Calculated properties

- Ca2IrH5 in I4mm, No. 107: DFT (r2SCAN) calculated band gap Eg 1.04 eV
- Cs2Li3InO4 in Ibam: an optimally tuned hybrid with spin-orbit coupling calculated band gap Eg 5.38 eV
- Bi2Zr2S7 in R-3m, No. 166: hybrid DFT (HSE06) calculated band gap Eg 1.27 eV
- tetrasodium orthosilicate in P-42_1c, No. 114: hybrid DFT (HSE06) calculated band gap Eg 5.10 eV